Computed values

Task: estimate the r²SCAN result for Li2BaY4Te6 (space group P3m1).
Answer: volume 29.8 Å³/atom

Task: estimate the r²SCAN result for TiNb4O5 (space group P4/mmm).
Answer: volume 12.2 Å³/atom